| Compound | Symmetry | System | Method | Remark | Result |
|---|---|---|---|---|---|
| La6NbNi | Pmma | - | r2SCAN | the magnetic order is undecided | net magnetization 0.08 μ_B/atom |
| VMnRuAl | F-43m | double counting: fixed, bands: r2scan, kelvin: 600 | r2SCAN+DMFT at 600 K with a fixed double counting | - | percentage of magnetic-ion-derived states at the poorer edge of the DMFT gap Eg, reported as 0 if Eg is zero or set by a wide band 0.00 % |
| RhBi2 | P-1 | - | r2SCAN+rVV10 | - | net magnetization 0.00 μ_B/atom |
| Zr6MnRu3Al2O2 | P4mm | (112) face | r2SCAN | - | E_surf 1.87 J/m² |
| Ti6C | R-3 | (11-23) surface | r2SCAN | - | E_surf 2.07 J/m² |
| V3Zn2N | P4132 | (110) face | r2SCAN | - | work function Φ 4.26 eV |
| Na3Y2TiSe6 | P-3m1 | - | r2SCAN | - | theoretical density 4.37 g cm⁻³; ΔE vs. competing phases 26 meV per atom; cohesive energy 4.38 eV atom⁻¹ |
| Ru2WO7 | P-1 | - | r2SCAN+rVV10 | - | theoretical density 7.61 g cm⁻³; ΔE vs. competing phases 61 meV per atom; cohesive energy 5.79 eV atom⁻¹; N(EF) 0.18 per eV per atom |
| YRu3P4 | P-1 | no spin | r2SCAN+rVV10 | - | cell volume per atom 15.3 A^3/atom |
| Ga6Se | P-1 | - | r2SCAN | - | theoretical density 5.55 g cm⁻³; ΔE vs. competing phases 60 meV per atom; cohesive energy 2.93 eV atom⁻¹; N(EF) 0.19 per eV per atom |
| Li3Be2(PO4)F4 | I-4 | - | an optimally tuned hybrid | - | calculated energy band gap 11.46 eV |
| Cd2AsSe4F | P21/m | - | r2SCAN+rVV10 | - | calculated smallest valence-to-conduction band separation at the same k-point 0.91 eV |